| formula | theory | result |
|---|---|---|
| (Be, O)-codoped GaAs (10^17.4 and 10^17.5 cm⁻³, respectively) grown at 600 °C and an anion share of 0.5 | Our DFT code (r2SCAN) | log10 p (cm^-3) 17.36; log10 of the compensating charge density in e/cm³ 14.75; thermodynamic supersaturation 1.54 eV |
| BAs doped to 10^18.75 cm⁻³ with beryllium and grown at 900 °C with the anion chemical potential a fraction 1 of the way from the anion-poor to the anion-rich limit | VASP (PBEsol with hybrid band edges) | log10 p (cm^-3) 18.75; log₁₀ of the solute saturation concentration in cm⁻³ 19.22; thermodynamic supersaturation -0.222 eV |
| 4H-SiC grown at T = 1600 °C with anion share 1 and doped with Al to 10^18.4 cm^-3 | HSE06 defect energies in mass action | log10 p (cm^-3) 17.34; log10 of the compensating charge density in e/cm³ 12.8; thermodynamic supersaturation -0.754 eV |
| ZnTe + 25% CdTe (dopants: Cu 10^17.5/cm³ and In 10^16.3/cm³, growth conditions: 900 °C and anion share 0.3) | VASP (PBEsol) | log10 p (cm^-3) 18.12; log₁₀ of the solute saturation concentration in cm⁻³ 19.59; thermodynamic supersaturation -0.734 eV |